{"compound": "monoclinic Hf2ON2", "space_group": "P21/m", "method": "DFT (r2SCAN)", "elastic constant C46 [GPa]": 14.3}
{"compound": "TiTa2Nb2B6", "space_group": "Cmmm", "method": "DFT (r2SCAN)", "elastic constant C44 [GPa]": 241, "elastic constant C55 [GPa]": 263, "elastic constant C66 [GPa]": 223}
{"compound": "orthorhombic ZrSnS3", "space_group": "Pnma", "method": "r2SCAN+rVV10", "elastic constant C11 [GPa]": 41.8, "elastic constant C12 [GPa]": 22.8, "elastic constant C13 [GPa]": 21.6, "elastic constant C22 [GPa]": 111, "elastic constant C23 [GPa]": 14.6, "elastic constant C33 [GPa]": 43.1}
{"compound": "tetragonal CaFeCoAs2", "space_group": "I-4m2", "method": "DFT (r2SCAN)", "elastic constant C11 [GPa]": 145, "elastic constant C12 [GPa]": 36.5, "elastic constant C13 [GPa]": 48.0, "elastic constant C33 [GPa]": 59.1, "elastic constant C44 [GPa]": 24.0, "elastic constant C66 [GPa]": 45.3}